Computed values

Ti2Fe3Al (Cmcm, No. 63) by r²SCAN => net magnetic moment 0.62 μB per atom
Ni3ScO6 (R-3) by r²SCAN (remark: the magnetic order is undecided) => net magnetic moment 0.00 μB per atom